{"compound": "Ca adatom on free-standing monolayer 2H-WSe2", "method": "dielectric-dependent range-separated hybrid r2SCAN", "most stable charge with Fermi level in mid gap [e]": 1, "highest stable charge [e]": 2, "lowest stable charge [e]": -1}
{"compound": "Se_S + V_S pair on opposite faces of a free-standing 2H-MoS2 monolayer", "method": "dielectric-dependent range-separated hybrid r2SCAN", "most stable charge with Fermi level in mid gap [e]": 0.00, "highest stable charge [e]": 1, "lowest stable charge [e]": -1}
{"compound": "H_ad–Mn_Mo complex, free-standing 2H-phase MoSe2 single layer", "method": "HSE06", "most stable charge with Fermi level in mid gap [e]": 0.00, "highest stable charge [e]": 1, "lowest stable charge [e]": -1}
{"compound": "single Ti adatom on a free-standing WS2 (2H) monolayer at 2% biaxial compression", "method": "dielectric-dependent range-separated hybrid r2SCAN", "most stable charge with Fermi level in mid gap [e]": 1, "highest stable charge [e]": 2, "lowest stable charge [e]": -1}